Calculated properties

crystal  space group  case  method  remark  result
nitrogen-containing SiO₂ on the (001) surface of silicon  -  Si atom (bonded to 3 O at 1.60 to 1.63 Å and 1 Se at 2.22 Å; bonded to the added Se; 2.2 Å into the amorphous SiO2 from the interface) at an N dangling bond (backed by two Si) with Se in place of the N (charge 0; 2.1 Å into the amorphous SiO2 from the interface) in a stack  PBEsol ΔSCF on HSE06 geometries  atoms' shifts narrowly missed their lab check; one small model of the interface; the frozen core made Si's shifts 12% too large in test molecules; includes this model's interface dipole  core-level Si 2p binding-energy shift (relative to the mean line inside the Si without the defect) 3.09 eV; initial-state part of the Si 2p shift (relative to the mean line inside the Si without the defect) 1.51 eV; final-state (screening) part of the Si 2p shift (relative to the mean line inside the Si without the defect) 1.58 eV
diamond cubic Si  No. 227  Niᵢ, charge 0, atom: Si with 1 Ni at 2.29 Å and 4 Si at 2.34 to 2.42 Å, 2.3 Å from the defect  HSE06 ΔSCF on r²SCAN geometries  such values missed their lab check; one k-point can split like atoms by about 0.3 eV; the frozen core may make Si's shifts 10 to 20% too large  core-level Si 2p binding-energy shift (relative to the perfect crystal) 0.03 eV